DFT results

Q: What does r2SCAN give for Ca2ScNbO6 [R3]?
A: The magnetic moment is 0.00 μ_B/atom.

Task: estimate the r2SCAN result for rhombohedral Li₅Pb₂ [R3̄m, #166].
Answer: transport spin polarisation Pt (negative for minority spin) 0.0 %, ωp,min over all directions 4.27 eV, maximum directional plasma frequency ωp,max 4.33 eV, ρλ 24.5 10⁻¹⁶ Ω m², ρ × λ (best axis) 23.8 10⁻¹⁶ Ω m² and resistivity–mean free path product along the least favorable axis 24.9 10⁻¹⁶ Ω m²

Q: What does r2SCAN give for hexagonal Ag₅Sr [P6/mmm, #191]?
A: The highest zone-centre vibrational wavenumber excluding the longitudinal-optical (LO) shift is 183 cm-1, the lowest optical phonon frequency is 49 cm-1 and the in-phase vibration frequency of Sr and its periodic replicas is 87 cm-1.

Q: What does r2SCAN give for TiZn2 [Fd-3m]?
A: The largest local moment is 1.05 Bohr magnetons, the saturation magnetization is 0.35 T, the magnitude of the spin polarisation P at the Fermi energy is 17 % and the energy advantage of parallel spin alignment over the best alternative arrangement is 51 meV per magnetic atom.

Task: estimate the r2SCAN result for tetragonal AsMgRu [P4/nmm, #129].
Answer: intrinsic resistivity at 300 K 76.3 μΩ·cm

Task: estimate the r2SCAN+rVV10 result for cubic potassium tantalum oxide.
Answer: conduction-band density of states effective mass 1.753 m_0, smallest principal value of the conduction-band effective mass tensor 0.45 m_0, electron effective mass in the heaviest direction 0.45 m_0, splitting between the lowest and next conduction bands at the conduction band minimum 0.00 eV, hole density-of-states effective mass 7.512 m_0 and effective hole mass mh* along the direction of smallest mass 1.995 m_0
Experimentally, KTaO3 (Pm-3m) has an electron mass of 0.69 m_e (perovskite).

Task: estimate the DD-r2SCANH with spin-orbit coupling result for monoclinic FO₂TeTl [Cm, #8].
Answer: computed bandgap energy 3.78 eV

Q: What does PBEsol with the coupling to phonons give for MgRhBi [F-43m]?
A: The γ is 6.84 mJ/(mol K²).

Task: estimate the r2SCAN result for cubic La₂Sb₃Sr₂ [I2₁3, #199].
Answer: magnetic moment 0.14 μ_B/atom

Q: What does r2SCAN give for BaSr3Ti4O12 [P4/mmm]?
A: The mass per unit volume is 5.36 g/cm³, the energy relative to competing phases is 3 meV per atom and the cohesive energy Ec is 6.45 eV/atom.

Task: estimate the r2SCAN result for orthorhombic S₂SeZr₂ [Immm, #71].
Answer: mass per unit volume 5.02 g/cm³, energy relative to competing phases 58 meV per atom, cohesive energy Ec 5.68 eV/atom and electronic density of states at the Fermi level N(EF) 0.43 per eV per atom

Q: What does G0W0@r2SCAN (with r2SCAN's spin-orbit coupling added) give for orthorhombic GeHRbSi [Pmn2₁, #31]?
A: The minimum vertical band gap from one-shot GW with spin-orbit coupling is 1.99 eV and the lowest direct bandgap relative to the fundamental bandgap (one-shot GW with spin-orbit interaction) is 0.06 eV.